Calculated properties

DFT (PBEsol) run on CdZnSe2 (space group P3m1) finished: average electron effective mass = 0.07 m_e